DFT results

Q: What does DD-PBE0 on HSE06 geometries give for interstitial O next to interstitial O in alpha-quartz SiO2 (P3221) (charge -1, spin 1/2, about C1 symmetry, nucleus: Si with 4 O at 1.61 to 1.62 Å, 2.92 Å from the atom with the most spin) (remark: the isotropic part lacks core polarization)?
A: The A_iso(²⁹Si) is 0.99 MHz and the b(²⁹Si) (A∥ = a + 2b) is -0.60 MHz.

Q: What does DFT (PBEsol) give for Chevrel phase InMo6Se8 (r2SCAN-relaxed structure)?
A: The average carrier speed at the Fermi level is 1.67 ×10⁵ m/s.

Task: estimate the PBEsol ΔSCF on r2SCAN+rVV10 geometries result for a Si atom (bonded to 2 Cl, and to 3 Rh of the surface) of intact adsorbed SiCl2 on bare Rh(111) (coverage 1.01 per nm²) (remark: not checked against measurements; at best metastable, as a reacted form is lower).
Answer: silicon 2p3/2 core-electron binding energy shift (ΔCEBE) from Si bonded to 2 Cl in gaseous SiCl2, after addition of the work function of the surface without adsorbate -3.58 eV

Q: What does PBEsol ΔSCF on r2SCAN+rVV10 geometries give for an O atom (bonded to C, and to Si of the surface) of intact adsorbed EtCOOH on uncovered (111) face of CoSi2 with a terminal silicon–cobalt–silicon trilayer (adsorbed at an areal density of 0.91/nm²) (remark: its lab check passed, but had no case like this; at best metastable, as a reacted form is lower)?
A: The O 1s binding energy (referenced to the Fermi level, calibrated to one measured line) is 533.13 eV.

Q: What does PBE0-D3(BJ)//ωB97X-D3(BJ) give for the gas-phase dissociative ionization e⁻ + AlMe(iBu) → Al(iBu)⁺ + CH3 + 2 e⁻ (remark: not checked against measurements)?
A: The thermochemical threshold at 0 K is 9.07 eV.

Q: What does r2SCAN meta-GGA give for interstitial Mg at the threading edge (a-type) dislocation in GaN (P63mc) (Burgers vector 1/3⟨11-20⟩, line along [0001], glide plane (1-100), core structure: 8 ring, one defect per 10.4 Å of line)?
A: The Mg nearest-neighbour distance at the dislocation core (q = 0) is 2.02 Å, the Löwdin charge on Mg at the dislocation core in charge state 0 is 1.63 e, the core-centre distance of the minimum-energy site, charge 0 is 4.5 Å and the excess Voronoi volume of its most stable site in the clean dislocation core, for charge state 0 is 5.3 %.

Q: What does HSE06-D3//r2SCAN+rVV10 give for InMe3 adsorbed on β-Si3N4(0001) with 6.0 OH and 6.0 NH per nm² (adsorbed without dissociation, 0.67/nm²) (remark: not checked against measurements; the surface is metastable, as it has a lower form)?
A: The adsorbate binding energy Eb (more negative = stronger binding) is -0.85 eV.

Task: estimate the CCSD(T)//PBE0-D3(BJ) result for the gas-phase reaction GaCl2(Me-amd) → GaCl2 + Me-amd (Me-amd: N,N'-dimethylacetamidinato) (remark: not checked against measurements; the program warned about an electronic state).
Answer: BDE_298 430.5 kJ mol⁻¹

Q: What does DFT-LDA give for monoclinic ZrO2 (P21/c) missing 1.56% of its O atoms, with the resulting vacancies uncompensated (epitaxially matched to polar-phase (001) at 0% in-plane biaxial strain, oriented to minimize its own energy, Zr32O63 cell) (remark: not checked against measurements)?
A: The shortest lattice parameter of the pseudocubic cell is 5.016 Å, the intermediate edge length of the pseudocubic cell is 5.213 Å and the longest pseudocubic lattice constant is 5.223 Å.

Task: estimate the scalar-relativistic r2SCAN result for an isolated neutral Rh–Os atom pair (lowest electronic state identified).
Answer: ΔE from the lowest to the next-lowest electronic configuration found at R = 0.4 Å 0.43 eV, ΔE from the lowest to the next-lowest electronic configuration found at R = 0.45 Å 0.58 eV, ΔE from the lowest to the next-lowest electronic configuration found at R = 0.5 Å 0.61 eV, ΔE from the lowest to the next-lowest electronic configuration found at R = 0.6 Å 0.69 eV, ΔE from the lowest to the next-lowest electronic configuration found at R = 0.7 Å 0.14 eV and ΔE from the lowest to the next-lowest electronic configuration found at R = 0.8 Å 0.02 eV

Task: estimate the LAK on r2SCAN geometries result for a Zn atom (bonded to 4 O; 3.96 Å from the defect) at interstitial H (charge -1; as a hydroxyl; nearest metals Zn at 2.4 Å, In at 2.6 Å, In at 2.6 Å, In at 2.9 Å and Zn at 3.2 Å) in low-density a-InGaZnO4 model with ρ = 4.75 g·cm⁻³ (remark: such values missed their lab check; a learned potential made the glass; it may ionize in a larger cell; metals trap two of the electrons, and in HSE06 such forms are almost never as stable as charge +1).
Answer: ⁶⁷Zn NQCC (C_Q) 18.3 MHz

Q: What does PBEsol ΔSCF on r2SCAN+rVV10 geometries give for an O atom (in Cl2MoO2; bonded to Mo, and to Si of the surface) of reacted MoO2Cl2 (inserted into a surface Si-Si bond) on Si(100)-(2×1) with one OH and one H coadsorbed on each dimer in a non-alternating arrangement along the row (adsorbed at an areal density of 0.85/nm²) (remark: not checked against measurements; other products may be lower; less sure, as electrons probably drifted into a level that the hole pulls down)?
A: The O 1s binding energy shift relative to O bonded to Mo in gas-phase MoO2Cl2 is -2.82 eV.

Q: What does PBEsol on rescaled r2SCAN geometries give for N trapped at a vacancy of Sc in Al3Sc (Pm-3m) (N next to 4 Al and 1 Sc, including the vacancy's formation, N taken from N2 gas, removed Sc referred to the pure element) (remark: not checked against measurements)?
A: The solution energy without ZPE correction is 1.57 eV and the E_sol incl. r2SCAN ZPE is 1.58 eV.

Q: What does HSE06 (partly with r2SCAN force constants) + T-matrix and Boltzmann transport give for a B-for-Mg substitution in rock-salt magnesium oxide (q = 0, 1 unpaired e⁻, off-site B, n_def = 1 × 10²⁰ cm⁻³) (remark: the same calculation in r2SCAN missed its lab check; leaves out scattering by the defect's spin or reorientation)?
A: The lattice thermal conductivity at room temperature with a boundary scattering length of 20 nm is 15.6 W/m·K, the lattice thermal conductivity at room temperature with a boundary scattering length of 100 nm is 23.9 W/m·K and the lattice thermal conductivity at room temperature with a boundary scattering length of 1000 nm is 32.3 W/m·K.

Q: What does harmonic transition-state theory on RPBE//rev-vdW-DF2 give for the decomposition of surface-bound SiHCl3 to surface-bound SiHCl2 and chlorine adatom on Ni(111) (remark: it probably has a faster way to split; the saddle is mainly another motion than the bond's breaking; the reactant is unbound in this method, so this means little)?
A: The log₁₀ of the forward rate constant kf (s⁻¹) at 200 °C is 4.0, the log₁₀ of the forward rate constant kf (s⁻¹) at 300 °C is 5.4 and the log₁₀ of the forward rate constant kf (s⁻¹) at 400 °C is 6.5.

Q: What does scalar-relativistic r2SCAN give for an isolated neutral Sn–Au atom pair (classical trajectories on the repulsive branch of the lowest potential curve found, at the stated c.m. energy) (remark: not checked against measurements)?
A: The transport cross section at 100 eV is 5.75 Å², the transport cross section at 300 eV is 3.82 Å², the transport cross section at 1000 eV is 2.20 Å² and the transport cross section at 3000 eV is 1.24 Å².

Task: estimate the B2GP-PLYP-D3(BJ)//ωB97X-D3(BJ) result for the EI fragmentation GeH(OH) + e⁻ → [OH]⁺ + GeH + 2e⁻ (gas phase) (remark: not checked against measurements).
Answer: thermochemical threshold at 0 K 17.21 eV

Task: estimate the B2GP-PLYP-D3(BJ)//ωB97X-D3(BJ) result for the gas-phase DI process e⁻ + ZrCl3(NCO) → 2e⁻ + ZrCl3⁺ + NCO (remark: not checked against measurements).
Answer: thermochemical threshold at 0 K 13.03 eV

Task: estimate the a collision-limit estimate on PBE0-D3(BJ) result for the gas-phase reaction AsF → As + F (remark: not checked against measurements).
Answer: log10 of an upper bound on the high-pressure rate constant in s⁻¹ at 200 °C -29.7, log10 of an upper bound on the high-pressure rate constant in s⁻¹ at 300 °C -21.9 and log10 of an upper bound on the high-pressure rate constant in s⁻¹ at 400 °C -16.4

Q: What does r2SCAN meta-GGA give for an O atom (bonded to 2 In and 1 Ga at 1.83 to 2.09 Å) in amorphous indium-gallium oxide (3:1 In:Ga) (pristine structure from quench run 1) (remark: such values missed their lab check; a learned potential made the glass)?
A: The ¹⁷O NMR quadrupolar coupling parameter C_Q is 5.37 MHz and the quadrupole asymmetry parameter η is 0.29.

Q: What does r2SCAN+rVV10//rev-vdW-DF2 give for SiCl-covered Si-terminated IrSi(011) (cell axes b < a < c) (surface cell area 1.57 nm²) (remark: not checked against measurements; at best metastable in rev-vdW-DF2)?
A: The average formation energy per adsorbate at a coverage of 8.9 nm⁻², relative to gas-phase SiH4, HCl and H2 is -1.63 eV.

Task: estimate the PBEsol ΔSCF on r2SCAN+rVV10 geometries result for a Ga atom (bonded to 3 C, and to O of the surface) of intact adsorbed GaMe3 on bare monoclinic HfO2(-111) (coverage 0.76 per nm²) (remark: its lab check passed, but had no case like this; its calibration, in a metal, may not carry over).
Answer: Ga 2p3/2 BE (vs. E_vac of the adsorbate-free surface, one-point calibration to experiment) 1121.25 eV

Q: What does HSE06 hybrid DFT give for a V_N in a TaN(001)-electrode stack of amorphous HfO2 (electrode site coordinated to 6 Ta, 4.5 Å in from interface 1, density per area 8.0×10¹³ cm⁻²) (remark: one site in one model; not checked against measurements)?
A: The formation energy at the Fermi energy of the electrode, using the N2 molecule as the chemical potential reference is 0.81 eV.

Task: estimate the r2SCAN meta-GGA result for Si-terminated fluorite NiSi2(111) with a flat, clean surface (cut with its top layer 0.78 Å above the next (Ni) layer, primitive surface cell).
Answer: top-layer relaxation (negative inward) -8.2 %

Q: What does r2SCAN+rVV10 give for an isolated CH4 molecule on unsupported graphene with a V6 pore (one hexagon removed) terminated by 6 H atoms, one per edge atom (at the top of the permeation barrier)?
A: The pore expansion (mean in-plane displacement of the nearest atoms away from the guest) is 0.11 Å, the greatest distance by which a membrane atom is displaced is 1.00 Å, the energy cost of deforming the sheet is 1.07 eV and the total spin magnetic moment is 0.00 Bohr magnetons.

Q: What does transition-state theory on ωB97M-V//r2SCAN+rVV10 with a CCSD(T) cluster correction give for the reaction GeH4(g) + Cl* → H* + GeH3Cl(g) (exchange with a surface group; the two bonds swap partners) at a surface Si atom on Si(001)-(2×1):Cl with a single Ge atom directly beneath the reaction site (2.36 nm² surface cell) (remark: not checked against measurements)?
A: The common logarithm of the barrier-crossing frequency per free site, in s⁻¹, from the gas at 1 Torr and 400 °C is -9.9, the common logarithm of the barrier-crossing frequency per free site, in s⁻¹, from the gas at 1 Torr and 600 °C is -6.8, the common logarithm of the barrier-crossing frequency per free site, in s⁻¹, from the gas at 1 Torr and 800 °C is -4.9 and the common logarithm of the barrier-crossing frequency per free site, in s⁻¹, from the gas at 1 Torr and 1000 °C is -3.6.

Q: What does transition-state theory on rev-vdW-DF2//r2SCAN+rVV10 give for MoF6 adsorbed on a full inhibitor layer of (dimethylamino)trimethylsilane (bound by SiMe3(NMe2) + H* → SiC3H9* + C2H7N; 2.7 per nm²), less one molecule per cell, on amorphous Al2O3 with 7.2 OH per nm² (1.11 nm² cell, gas at 10 Pa) (remark: not checked against measurements; one patch of a glass that a learned potential made; the slab has a lower form; with estimated vibrations)?
A: The log10 of the equilibrium fractional coverage of the molecular (non-dissociated) precursor state at 400 °C, ignoring its reactions is -8.6.

Task: estimate the r2SCAN+rVV10//rev-vdW-DF2 result for the formation of HCOO* and H* from HCOOH* on the Ru(0001) slab with EtCp preadsorbed at a surface density of 1.3 nm⁻² (surface cell area 1.59 nm²) (remark: the same calculation in rev-vdW-DF2 missed its lab check on clean surfaces' barriers).
Answer: intrinsic activation energy of the surface step, from the adsorbed reactant 0.14 eV and activation barrier for the back reaction starting from separately adsorbed products 1.56 eV

Q: What does r2SCAN+rVV10 give for polar orthorhombic (Pca21) ZrO2 (coherently strained (001) film, +3% biaxial, single ferroelectric domain, 1-axis long, 3-axis parallel to the fluorite-referenced polarization) (remark: not checked against measurements)?
A: The piezoelectric coefficient e33 is -2.57 C/m², the piezoelectric coefficient e31 is -3.83 C/m², the piezoelectric coefficient e32 is -2.47 C/m², the piezoelectric coefficient e15 is -0.73 C/m² and the piezoelectric coefficient e24 is 0.44 C/m².

Task: estimate the r2SCAN meta-GGA result for the bcc Mo(110)/Si/bcc Mo(110) junction with 3.6 Si atoms per nm² (bottom-to-top order, close-packed directions parallel) (remark: this method missed its lab check; an idealized interface; the parted faces rebuild).
Answer: minimum work of separation 5.44 J/m^2

Task: estimate the rev-vdW-DF2 result for H atom transfer from adsorbed CH3CHCH2 to the Al-terminated θ-CuAl2(001) surface, leaving CH3CHCH* (remark: this method missed its lab check).
Answer: intrinsic activation energy of the surface step, from the adsorbed reactant 1.38 eV and energy of the activated complex relative to the reactant in the gas phase 0.29 eV

Q: What does r2SCAN meta-GGA give for D022 HfGa3 (remark: not checked against measurements)?
A: The electron-phonon coupling parameter is 0.298, the transport e-ph coupling strength in the a direction, λtr,a is 0.319, the transport electron-phonon coupling constant λtr along c is 0.290 and the ω_log is 14.3 meV.